| compound | symmetry | system | method | remark | result |
|---|---|---|---|---|---|
| amorphous GaZnO_x (Ga/Zn = 5/1) | - | Ga atom (bonded to 4 O; 2.87 Å from the defect) at an O vacancy (charge +2; the missing O was bonded to 3 Ga; nearest metals Ga at 2.1 Å, Ga at 2.6 Å, Ga at 2.7 Å, Ga at 2.9 Å and Ga at 3.8 Å) | LAK on r2SCAN geometries | such values missed their lab check; a learned potential made the glass; includes a lasting rearrangement of the glass | ⁷¹Ga quadrupole coupling constant (C_Q) -17.0 MHz |
| cubic Ta (tantalum) | Im-3m | Ta-site V impurity at the mixed dislocation (b = 1/2⟨111⟩, character angle 71°), 1/2⟨111⟩(110) slip system, dislocation line along ⟨111⟩, one defect every 8.5 Å along the dislocation | RPBE on PBEsol geometries | the same calculation in r2SCAN missed its lab check | dislocation binding energy Eb (Eb > 0 means attraction) 0.54 eV |
| wurtzite aluminum nitride | P63mc | pair made of a N monovacancy and a Ge-for-Al substitution, net magnetization 1 μB (q = +1), 0 μB (q = 0) | DD-r2SCAN | such values missed their lab check | vertical transition energy for radiative electron capture, initial charge state +1 1.75 eV; vertical excitation energy from the defect level to the CBM, initial charge state 0 3.44 eV; photon energy of vertical emission on hole capture at charge 0, if radiative 3.20 eV; vertical valence-band-to-defect transition energy, initial charge +1 4.90 eV |
| amorphous Ga-Zn oxide (Ga:Zn = 2:1) | - | O atom (bonded to 2 Ga and 1 Zn; 2.78 Å from the defect) at an O vacancy holding one H (charge +1; as H on metal; the missing O was bonded to 2 Ga and 1 Zn; nearest metals Ga at 1.7 Å, Zn at 2.0 Å, Ga at 2.5 Å, Zn at 2.9 Å and Ga at 3.1 Å) | r2SCAN | not checked against measurements; a learned potential made the glass; includes a lasting rearrangement of the glass; without the cell's charged background, about 0.2 eV higher per unit of positive charge; with the core hole its sign may differ | ΔEB(O 1s, initial state) with respect to the pristine-film O average -0.10 eV; initial-state chemical shift of the O 1s XPS binding energy from the same atom's defect-free value 0.00 eV |
| cubic diamond (carbon) | - | Ge-vacancy complex, charge +1, spin 1/2, about C2h symmetry, nucleus: C with 4 C at 1.53 to 1.54 Å, 4.46 Å from the atom with the most spin, mean of 4 alike | PBEsol on HSE06 geometries | - | ¹³C Fermi contact term a 2.51 MHz; axial component b of the carbon-13 hyperfine tensor (A∥ = a + 2b) 0.76 MHz; net spin within the atom's Voronoi cell 0.005 electrons |
| tetragonal HfSiO4 (hafnium silicate) | I41/amd | pair made of an O monovacancy and a La-for-Hf substitution, lowest formation energy configuration for each q | HSE06 | not checked against measurements | relaxation volume (charge state +1, electron reservoir at the VBM) 14.1 Å^3; relaxation volume of the defect with charge +1, electron chemical potential at the CBM 18.0 Å^3; biaxial strain coefficient of the formation energy ((001) plane, tensile strain positive) in charge state +1, Fermi energy at the valence-band maximum -201 meV/%; rate of change of the formation energy with uniaxial-stress tensile strain along [100], q = +1, Fermi energy at the valence band edge, lowest value over orientations -111 meV/%; upper limit over orientations of the formation energy vs. tensile strain slope, uniaxial stress along [100], charge +1, Fermi energy at the valence band edge -80 meV/% |
| single free-standing layer of hexagonal BN | - | one impact of a neutral 25 eV Ne atom, incident along the normal, on a line that passes 0.71 Å from B at the top and 0.73 Å from N at the top, slab at 0 K | r2SCAN molecular dynamics | not checked against measurements; one trajectory, not a mean | kinetic energy Ek of Ne after scattering from the surface 1.40 eV; fraction of incident energy retained by the reflected Ne 5.6 %; polar exit angle θf of scattered Ne, measured from the normal 9 deg; angle between the incident and final velocities of the scattered Ne 171 deg |
| cubic AlAs (aluminum arsenide) | F-43m | fully relaxed (001)[100] shear deformation | r2SCAN | not checked against measurements | engineering shear strain γm corresponding to the stress maximum 31.5 % |
| beryllium and hafnium co-doped GaN, hexagonal BN-like polymorph with planarity enforced, 25% and 25% of cation sites respectively | - | unstressed, disorder represented by a single Ga24Be12Hf12N48 quasirandom cell | r2SCAN+rVV10 | not checked against measurements | cell parameter a 3.313 Å; c-axis length 4.694 Å |
| bilayer of H-WSTe (S-W-Te from the bottom) in AbA AcA stacking | - | stacking notation starts at the bottom, capitals mark anions | r2SCAN+rVV10 | not checked against measurements; rough, as the gap is nearly or fully closed | relative energy with respect to AbA BaB stacking 77.93 meV per unit cell; vdW gap d_vdW (atomic plane to atomic plane) 3.907 Å; electrostatic potential difference (vacuum above minus vacuum below) 2743.6 mV |
| alpha-quartz SiO2 | P3221 | As on Si's site next to Zr on Si's site, charge 0, spin 1/2, about C1 symmetry | PBEsol on HSE06 geometries | this charge is never the stable one | total arsenic spin population 0.40 electrons; total oxygen spin population 0.57 electrons; total silicon spin population 0.02 electrons; total zirconium spin population 0.00 electrons |
| a single Ag adatom on monolayer 1T-SnS2 | - | - | PBEsol | the same calculation in r2SCAN+rVV10 missed its lab check on metal adatoms | Eb of the adatom relative to the free atom (negative = bound) -1.939 eV |
| alpha-alumina | - | pair made of the H interstitial and a Hf-for-Al substitution, lowest formation energy configuration for each q | HSE06 | the supercell may bias an open shell's anisotropy; not checked against measurements | Fermi level above EV at which the stable charge state changes between 0 and -1, for a hydrostatic volume change of -1.5% 7.615 eV; Fermi level above EV at which the stable charge state changes between 0 and -1, for a hydrostatic volume change of +1.5% 7.498 eV; (0/-1) charge transition level above the VBM at -2% biaxial strain in the (001) plane 7.650 eV; (0/-1) charge transition level above the VBM at +2% biaxial strain in the (001) plane 7.255 eV; Fermi level above EV at which the stable charge state changes between 0 and -1, for the lowest-energy defect orientation at -1% strain under uniaxial stress along [100] 7.558 eV; Fermi level above EV at which the stable charge state changes between 0 and -1, for the lowest-energy defect orientation at +1% strain under uniaxial stress along [100] 7.473 eV |
| decomposition of CH3CH2CH2CH3* into CH3CH2CH2CH2* and H* over Si/Ti-terminated TiSi2(131) in the C54 phase (lattice constants ordered a < b < c) | - | - | RPBE//rev-vdW-DF2 | the barrier may be too low, as DFT didn't follow the whole path; the reactant is unbound in this method, so this means little | forward barrier Ea,fwd, referenced to the adsorbed reactant 1.01 eV |
| β-Si3N4 (0001) surface without adsorbates | - | O atom (in C5MoO5; bonded to C, and to Si of the surface; O-C 1.27 Å, O-surface Si 1.84 Å) of reacted Mo(CO)6 (split into C5MoO5 (on N and Si) and CO (on N and Si)), surface coverage 0.67 nm⁻² | r2SCAN ΔSCF on r2SCAN+rVV10 geometries | not checked against measurements; the surface is metastable, as it has a lower form; other products may be lower | shift in O 1s binding energy from O bonded to C in gaseous hexacarbonylmolybdenum -1.44 eV; initial-state part of the O 1s shift (relative to O bonded to C in gaseous hexacarbonylmolybdenum) -0.21 eV; final-state (screening) part of the O 1s shift (relative to O bonded to C in gaseous hexacarbonylmolybdenum) -1.23 eV |
| baddeleyite-type hafnium oxide | - | pair made of a Nb-for-Hf substitution and an In-for-Hf substitution, M_tot = 1 μ_B at q = -1, M_tot = 2 μ_B at q = -2, metastable state at q = -1 | DD-r2SCAN | the pair isn't bound at some charges | E(-/2-) - E_VBM 5.11 eV; E_CBM - E(-/2-) 1.47 eV |